DFT results

- α-PdCl2(110) slab, reaction Pd* + 2 Cl* + 2 CH3OH(g) → Pd vacancy + Pd(OCH3)2(g) + 2 HCl(g) at a top Pd atom (originally bonded to 4 Cl), 1.55 nm² cell: HSE06-D3(BJ)//r2SCAN+rVV10 (remark: r2SCAN+rVV10 missed its lab check on which materials etch) net reaction energy per atom removed 7.00 eV
- fluorine-terminated m-HfO2(-111) with a F surface density of 18.3 nm⁻², reaction Hf* + 4 F* + SiH4(g) → Hf vacancy + HfHF3(g) + SiH3F(g) at a top Hf atom (originally bonded to 6 F; already out on the surface, 6.3 Å from its lattice site), in a rebuilt form of the surface, 1.31 nm² cell: HSE06-D3(BJ)//r2SCAN+rVV10 (remark: r2SCAN+rVV10 missed its lab check on which materials etch; the surface has many rebuilt forms, and lower ones may exist; the surface is metastable, as it has a lower form) net reaction energy per atom removed 3.42 eV
- bulk MgCl2 [R-3m], etch reaction MgCl2(s) + 2 CH3COOH(g) → Mg(CH3COO)2(g) + 2 HCl(g): r2SCAN+rVV10 net reaction energy per atom removed 2.19 eV
- amorphous HfOF2 model, reaction Hf* + 4 F* + 4 HNMe2(g) → Hf vacancy + Hf(NMe2)4(g) + 4 HF(g) at a top Hf atom (originally bonded to 6 F), 1.39 nm² cell: ωB97M-V//r2SCAN+rVV10 (remark: r2SCAN+rVV10 missed its lab check on which materials etch; one site of one small amorphous model) net reaction energy per atom removed 7.78 eV